Simulation summary

Within PBE, Ti2LuRbO6 (Amm2) (lattice parameters set to KLuTi2O6 values) is found to have a nearest-neighbor distance averaged over all atoms of 1.996 Å and a ⟨d⟩ from the Rb site to its 20 NNs of 3.106 Å.
LiNa3S4 (P-6m2) (uniaxially strained by -3% along [0001], zero transverse strain) was studied in PBEsol, where its nearest-neighbor distance averaged over all atoms equals 2.462 Å, its smallest first-neighbour distance of lithium equals 2.709 Å and its maximum distance from Li to its first-shell neighbors equals 2.709 Å.
Within PBE+D3(BJ), PtHfS2Se2 (Pm) (uniaxially strained by -3% along [010], zero transverse strain) is found to have a nearest-neighbor distance averaged over all atoms of 2.466 Å, a smallest first-neighbour distance of hafnium of 2.472 Å and a maximum distance from Hf to its first-shell neighbors of 2.697 Å.
Within r2SCAN+D3(BJ), ruthenium tetroxide (C2/c) (+1.5% biaxial strain in (100), no Poisson relaxation) is found to have a nearest-neighbor distance averaged over all atoms of 1.689 Å, a smallest first-neighbour distance of ruthenium of 1.688 Å and a maximum distance from Ru to its first-shell neighbors of 1.689 Å.
Within PBEsol, a 2D sheet of SnSeTe (in-plane εxx = εyy = +3.6%) is found to have a nearest-neighbor distance averaged over all atoms of 2.832 Å, a distance between the outermost atomic planes of 3.276 Å, a smallest first-neighbour distance of tin of 2.786 Å and a maximum distance from Sn to its first-shell neighbors of 2.926 Å.
A 2D sheet of Ga6TeSe2S3 (εxx = +1.6%, other strain components zero, x ∥ shortest lattice vector) was studied in r2SCAN, where its nearest-neighbor distance averaged over all atoms equals 2.425 Å, its distance between the outermost atomic planes equals 4.819 Å, its smallest first-neighbour distance of selenium equals 2.440 Å and its maximum distance from Se to its first-shell neighbors equals 2.450 Å.
A 2D sheet of tungsten dioxide was studied in PBE, where its nearest-neighbor distance averaged over all atoms equals 2.057 Å, its distance between the outermost atomic planes equals 2.482 Å, its lattice constant a equals 2.841 Å and its ⟨d⟩ from the O site to its 3 NNs equals 2.057 Å.
Within r2SCAN, γ-silicon nitride (Fd-3m) (+1.6% biaxial strain in (110), no Poisson relaxation) is found to have a nearest-neighbor distance averaged over all atoms of 1.821 Å, a smallest first-neighbour distance of silicon of 1.786 Å and a maximum distance from Si to its first-shell neighbors of 1.905 Å.
Within PBEsol, Al2NAs (P3m1) (lattice parameters set to Ga2NAs values) is found to have a nearest-neighbor distance averaged over all atoms of 2.073 Å and a mean distance between the Al site and its first-shell neighbors of 2.062 Å.
Within PBEsol, NiSrO2 (Pnma) (lattice parameters set to SrZnO2 values) is found to have a nearest-neighbor distance averaged over all atoms of 2.134 Å and a ⟨d⟩ from the Ni site to its 4 NNs of 2.060 Å.
Within PBEsol, NaLiH2 (P4/mmm) (+2% biaxial strain in the (001) plane, other dimensions held) is found to have a nearest-neighbor distance averaged over all atoms of 2.225 Å, a smallest first-neighbour distance of hydrogen of 2.225 Å and a maximum distance from H to its first-shell neighbors of 2.277 Å.
WCrN (P4/nmm) (+2% uniaxial strain along [110], other dimensions held) was studied in PBE, where its nearest-neighbor distance averaged over all atoms equals 2.062 Å, its smallest first-neighbour distance of chromium equals 2.024 Å and its maximum distance from Cr to its first-shell neighbors equals 2.024 Å.
Within PBE, a 2D sheet of Bi2CrS2Te2 is found to have a nearest-neighbor distance averaged over all atoms of 2.804 Å, a distance between the outermost atomic planes of 10.15 Å, a lattice constant a of 4.125 Å and a ⟨d⟩ from the Cr site to its 6 NNs of 2.741 Å.
AlGaIn2As4 (Cm) (lattice parameters set to In2GaAlSb4 values) was studied in PBEsol, where its nearest-neighbor distance averaged over all atoms equals 2.681 Å and its ⟨d⟩ from the As site to its 4 NNs equals 2.743 Å.
CaCdPt5Zn5 (P3m1) (on the lattice of CaCdNi5Zn5) was studied in PBEsol, where its nearest-neighbor distance averaged over all atoms equals 2.492 Å and its mean distance between the Pt site and its first-shell neighbors equals 2.501 Å.
HgBaO2 (R-3m) (uniaxially strained by +2.4% along [1-100], zero transverse strain) was studied in PBE, where its nearest-neighbor distance averaged over all atoms equals 2.191 Å, its smallest first-neighbour distance of mercury equals 2.002 Å and its maximum distance from Hg to its first-shell neighbors equals 2.002 Å.